{"formula": "AlZnZr₂", "case": "thin (100)-oriented layer, ~11 Å slab cut parallel to the {110} planes of the tetragonal parent structure", "xc": "PBEsol", "DOS within ~0.2 eV of E_F [states/eV per atom]": 0.982}
{"formula": "Au₃Na₂KAs₂", "sg": "R3̄m", "xc": "r2SCAN-L", "calculated widest DOS gap near the Fermi level E_F [eV]": 0.432, "calculated HOMO-LUMO gap [eV]": 0.432}